When ZnAlAsS (R3m) is calculated with r2SCAN, the lattice thermal conductivity in its best direction at 300 K by the Boltzmann equation in r2SCAN is 17.58 W/(m K) and the rise in the lattice thermal conductivity in r2SCAN at 300 K with one isotope of each element is 3.16 %.
When Bi₃GaO₆ (Cmc2₁) is calculated with r2SCANh, the net magnetic moment is 0.00 μB per atom.
When Cu₂MnTe₃ (P2₁/m) is calculated with PBEsol, the mean spin polarisation of a current that phonons alone scatter is 6 %, the largest spin polarisation along any direction of a current that phonons alone scatter is 79 %, the size of the mean spin polarisation of a current that phonons alone scatter is 6 % and the phonon-limited resistivity at 300 K along the best direction is 28.78 μΩ cm.
When lanthanum monogermanide (Cmcm) is calculated with r2SCAN, harmonic, the top of the phonon spectrum by r2SCAN is 183 cm⁻¹, the lowest phonon among the waves that double the cell (negative if imaginary) by r2SCAN is 41 cm⁻¹, the ratio of the lowest phonon gap's upper edge to its lower (1 if there is no gap) by r2SCAN is 1, the root-mean-square displacement of Ge along one axis at 0 K by r2SCAN is 0.0448 Å, the mean frequency of Ge's vibrations by r2SCAN is 131 cm⁻¹ and the mean force constant of Ge by r2SCAN is 78 N/m.
When Ag3VO4 (C2/c) (temperature: 900, bands: hse06, doping: 19) is calculated with Boltzmann transport with scattering in proportion to the density of states (r2SCAN's bands fitted to HSE06's, with spin-orbit coupling), the Seebeck coefficient with 10¹⁹ electrons per cm³ at 900 K, with scattering in proportion to the density of states is -474 μV/K and the Seebeck coefficient with 10¹⁹ holes per cm³ at 900 K, with scattering in proportion to the density of states is 492 μV/K.
We ran r2SCAN on Sc3GaC (Pm-3m) and found that its shear modulus is 93.6 GPa and its Young's modulus is 218 GPa.
When the (0 0 1) surface plane of Sc₅GaTe₄ (I4/m) is calculated with r2SCAN+rVV10, the work function is 3.51 eV.
We ran r2SCAN+U on ZnNiAs₂O₇ (P2₁/c) and found that its shear modulus is 44 GPa and its Young's modulus is 118 GPa.
When BiInTe (Pnma) is calculated with r2SCAN+rVV10, the lattice thermal conductivity along a at 300 K by the Boltzmann equation in r2SCAN is 1.86 W/(m K), the lattice thermal conductivity along b at 300 K by the Boltzmann equation in r2SCAN is 4.19 W/(m K), the lattice thermal conductivity along c at 300 K by the Boltzmann equation in r2SCAN is 1.15 W/(m K), the free path beyond which half of the heat is carried at 300 K by the Boltzmann equation in r2SCAN is 49.2 nm, the mean lattice thermal conductivity with one isotope of each element at 300 K by the Boltzmann equation in r2SCAN is 2.41 W/(m K) and the share of the heat-carrying phonons' scattering that is by four-phonon collisions at 300 K by the Boltzmann equation in r2SCAN is 11.0 %.
We ran r2SCAN on SrCa(O₂)₂ (C2/m) and found that its net magnetic moment is 0.00 μB per atom.
We ran r2SCAN on PdAu2Ga3 (P-3m1) and found that its volume is 16.6 Å³ per atom.
We ran phonons alone in r2SCAN, at 300 K on Ti₄NbN₄ (C2/m) (spin-orbit: if heavy) and found that its phonon-limited resistivity at 300 K is 51.88 μΩ cm and its mean free path of electrons at 300 K in r2SCAN, with any correction for spin-orbit coupling is 2.8 nm.